{"compound": "Sn5Ge", "space_group": "Ccce", "method": "r²SCAN with spin-orbit coupling", "r2SCAN Rashba fraction of the CBM spin texture [%]": 0.00, "valley splitting at the valence band maximum (r2SCAN) [meV]": 0.000}
{"compound": "Rb2ZnAlAs2Br", "space_group": "I-4m2", "method": "r²SCAN with spin-orbit coupling", "r2SCAN Rashba fraction of the CBM spin texture [%]": 0.00, "valley splitting at the valence band maximum (r2SCAN) [meV]": 0.000}